DFT results

1. gallium(III) nitride (GaN), B-vacancy pair (B_Ga–V_Ga), charge state 0, C1 symmetry: HSE06 at r2SCAN's lattice (remark: the ground state's spin is unsure) mean distance from B to 3 N neighbours (for the defect's B) 1.632 Å